Calculated properties

r2SCAN run on orthorhombic In4AlN5 (space group #44), +1.2% uniaxial deformation along [010] finished: distance from Al to its farthest first-shell neighbor = 1.977 Å, mean transverse strain ε_trans = -0.392 %